{"formula": "tetragonal zirconium oxysulfide", "xc": "HSE06", "magnetic moment per atom [Bohr magnetons per atom]": 0.00}
{"formula": "tetragonal Sr₄TiNb₃O₁₂", "sg": "P4/mmm", "xc": "r2SCAN", "cell volume per atom [Å³/atom]": 12.9}
{"formula": "hexagonal PdAg", "sg": "P6₃/mmc", "case": "(202̄1) facet", "xc": "r2SCAN", "surface energy [J m-2]": 1.30}
{"formula": "monoclinic Sm₂CrO₆", "sg": "C2/c", "case": "temperature: 600", "xc": "Boltzmann equation in PET-OMat, on a structure that the potential relaxed and DFT didn't", "mean relative phonon linewidth at 600 K (BTE, machine-learning potential) [%]": 8.91}
{"formula": "hexagonal Ra₂ThAu₆", "sg": "P6/mmm", "xc": "r2SCAN", "magnetic moment per atom [Bohr magnetons per atom]": 0.00}
{"formula": "trigonal Ag₂RhIrS₄", "sg": "P3̄m1", "case": "temperature: 300", "xc": "HSE06", "largest eigenvalue of the κl tensor at 300 K (HSE06 + BTE) [W/(m·K)]": 32.23, "average lattice thermal conductivity without isotope scattering at 300 K from the Boltzmann transport equation using HSE06 [W/(m·K)]": 28.75, "four-phonon scattering fraction for heat-carrying phonons at 300 K (BTE, HSE06) [%]": 19.9, "mean free path above which phonons carry half of the heat at 300 K (Boltzmann transport, HSE06) [nm]": 80.1, "lattice thermal conductivity along the a axis at 300 K from the Boltzmann transport equation with HSE06 [W/(m·K)]": 32.23, "lattice contribution to the thermal conductivity along b at 300 K (Boltzmann transport, HSE06 hybrid functional) [W/(m·K)]": 32.23}
{"formula": "orthorhombic Lu₃TaO₇", "sg": "C222₁", "xc": "r2SCAN", "mass density [g/cm³]": 9.68, "ΔE vs. competing phases [meV atom⁻¹]": 14, "cohesive energy [eV/atom]": 7.37}
{"formula": "rhombohedral Sc₃Zr₂Mo₄C₉", "sg": "R3̄m", "case": "spin-orbit: if heavy", "xc": "isotropic Eliashberg theory in r2SCAN", "isotropic Migdal–Eliashberg critical temperature [K]": 25.7}
{"formula": "RbCuO2", "sg": "Pmmm", "xc": "r2SCAN+U", "shear modulus of elasticity [GPa]": 30, "elastic modulus (E) [GPa]": 76}
{"formula": "tetragonal WMoN", "sg": "P4/nmm", "xc": "r2SCAN", "cell volume per atom [Å³/atom]": 12.0}
{"formula": "tetragonal CaIrSi₃", "sg": "I4mm", "xc": "r2SCAN", "cell volume per atom [Å³/atom]": 17.3}
{"formula": "orthorhombic platinum(II) iodide", "sg": "Pnnm", "case": "temperature: 600, bands: hse06, carriers: electrons, doping: 19", "xc": "strained cells' stresses (r2SCAN)", "P-wave modulus M as provided to AMSET [GPa]": 18}